Computed values

Formula & Symmetry & Functional & Result \\
\hline
Rh3Sc2Ti & P4/mmm & r2SCAN & scandium 3d occupation number per atom 1.8; mean energy of the filled scandium 3d states measured from the Fermi level -2.77 eV; titanium 3d occupation number per atom 2.7; mean energy of the filled titanium 3d states measured from the Fermi level -2.99 eV; rhodium 4d occupation number per atom 8.4; mean energy of the filled rhodium 4d states measured from the Fermi level -3.20 eV \\
Ca8PZn2 & C2/m & r2SCAN & theoretical bandgap 0.00 eV \\
LaLuO2 & R-3m & r2SCAN & stiffness matrix element C11 282 GPa; stiffness matrix element C12 66.2 GPa; stiffness matrix element C13 72.9 GPa; stiffness matrix element C33 197 GPa; stiffness matrix element C44 98.0 GPa; stiffness matrix element C14 4.7 GPa \\
SrCrO4 & Cmcm & r2SCAN & electron effective mass mn* (density of states) 1.6 m0; NC (300 K) 5.2e+19 cm^-3; energy of the next conduction band above the lowest one 0.19 eV; hole mass 4.2 m0; density of states effective mass of holes 5.4 m0; effective density of states in the valence band at 300 K 3.1e+20 cm^-3 \\